Calculated properties

MoNiP (space group P4/nmm) by r2SCAN => magnetic moment per atom 0.0 μB/atom